1. Rh2GeAs in Pmc21: r²SCAN bulk modulus 178 GPa
2. ZnCoIrO$_6$ in P$\bar{3}$1c, No. 163: r2SCAN+U resistivity times mean free path along worst axis 59.5 ×10⁻¹⁶ Ω m²
3. MnRhZn$_6$ in P$\bar{6}$m2, No. 187: r²SCAN electrons per atom (filled shells, Mn 3d) 5.9, band centre from the Fermi level (filled shells, Mn 3d) -3.01 eV, electrons per atom (filled shells, Rh 4d) 8.8, band centre from the Fermi level (filled shells, Rh 4d) -2.53 eV, electrons per atom (filled shells, Zn 3d) 10, band centre from the Fermi level (filled shells, Zn 3d) -7.74 eV
4. Ca$_3$Hf$_3$WN$_8$ in R$\bar{3}$m, No. 166: r²SCAN volume 13.3 Å³ per atom
5. CeMgPd$_2$As$_2$ in P$\bar{3}$m1, No. 164: r²SCAN energy of formation -0.99 eV per atom
6. Sn$_4$OSe$_3$ in Pmn2$_1$, No. 31: r2SCAN+rVV10 mean Bader charge (Sn) 0.98 e, mean Bader charge (O) -1.31 e, mean Bader charge (Se) -0.87 e
7. Cu2Au8Zn in C2/m: r²SCAN calculated band gap 0.00 eV
8. Ca3Ag2Sn2P4 in P-3m1: r2SCAN+rVV10 shear modulus 21.2 GPa, Young's modulus 55.9 GPa, Poisson ratio 0.32, density 4.49 g/cm³, hydrostatic bulk modulus 45.9 GPa, universal anisotropy index 1.2